Calculated properties

Y3Ag2 (I4/mmm, No. 139) by r²SCAN -> g(EF) 0.59 per eV per atom
Pt2SbAs (P3m1, No. 156) by r²SCAN -> g(EF) 0.37 per eV per atom
La4Ni3Au (Pmm2, No. 25) by r²SCAN -> g(EF) 0.80 per eV per atom
Ca2Pd9Ga3 (C2/c, No. 15) by r²SCAN -> g(EF) 0.39 per eV per atom
NiPdAl (P4/nmm, No. 129) by r²SCAN -> g(EF) 0.46 per eV per atom
Th3Ni2B2C3 (I4/mmm) by r²SCAN -> g(EF) 0.44 per eV per atom
La2MnPd3Ge4 (P-4m2, No. 115) by r²SCAN -> g(EF) 0.41 per eV per atom
Ti5NbZn6 (Immm, No. 71) by r²SCAN -> g(EF) 0.52 per eV per atom
LaRhPdIn (P-3m1, No. 164) by r²SCAN -> g(EF) 0.55 per eV per atom
Sr4Al3Sn (Pmm2, No. 25) by r²SCAN -> g(EF) 0.59 per eV per atom
V7Os (I4/mmm) by r²SCAN -> g(EF) 1.02 per eV per atom
CuMn4GaSe8 (F-43m, No. 216) by r²SCAN -> g(EF) 0.37 per eV per atom